CaCu2O2 in #141 (light: 405, lifetime: 1, gap: HSE06, bands: semilocal) was studied in AMSET (on r²SCAN's bands), where its mobility of electrons in the cell equals 81.2 cm²/(V s) and its mobility of holes in the cell equals 5.4 cm²/(V s).
Within r²SCAN, ScZn2Ga in #156 is found to have a volume of 16.9 Å³/atom.
Be2InSi2N5 in #4 was studied in r²SCAN, where its volume equals 9.9 Å³/atom.
Within BEEF-vdW against the same mixture relaxed again, YMoAlC in #15 (compare: mixture) is found to have an energy in BEEF-vdW above the mixture of its competing phases of 9 meV per atom.